Calculated properties

Compound, System, Theory, Remark, Result
"NH2- and H-passivated Si(100)-2×1 (one of each per dimer, NH2 lining one side of the row and H the other)", "surface Si atom (bonded to 3 Si, and to Ru of the adsorbate; 3.2 Å below the adsorbate-free surface's top heavy atom) beside reacted RuO4 (split into ORu (on Si) and 3 × O (on Si)), coverage 0.85 per nm²", r2SCAN ΔSCF on r2SCAN+rVV10 geometries, "its lab check passed, but had no case like this; other products may be lower", "EB(Si 2p3/2) (adsorbate-free surface E_vac = 0, calibrated to one experimental line) 102.79 eV; XPS chemical shift of Si 2p3/2 from the substrate component -0.46 eV; initial-state term of ΔEB(Si 2p3/2) relative to the substrate line -0.38 eV; final-state contribution to the Si 2p3/2 core-level shift relative to the substrate peak -0.08 eV"
"bare Si0.5Ge0.5(100), with buckled dimers (p(2×2))", "surface Si atom (bonded to Si and 2 Ge, and to N of the adsorbate; 0.4 Å below the adsorbate-free surface's top heavy atom) beside intact adsorbed SiMe2(NMe2)2, coverage 0.82 per nm²", HSE06 ΔSCF on r2SCAN+rVV10 geometries, "its lab check passed, but had no case like this; one random arrangement of the alloy; at best metastable, as a reacted form is lower", "EB(Si 2p3/2) (adsorbate-free surface E_vac = 0, calibrated to one experimental line) 104.95 eV; XPS chemical shift of Si 2p3/2 from the substrate component 0.73 eV"